DFT results

[DFT (PBEsol)] Au-Ag compound Au3Ag4 (Immm): formation energy = -0.05 eV/atom
[HSE06 hybrid DFT] ScAu8Ga2 (C2/m) (remark: doubtful: it includes the strain energy of another functional's geometry): formation energy = -0.30 eV/atom
[DFT (PBEsol)] titanium molybdenum silicide (Ti5MoSi4) (P4/m): formation energy = -0.82 eV/atom
[PET-OMat-S+D3(BJ) (machine-learned potential)] AlPSiS (P3m1): formation energy = -0.54 eV/atom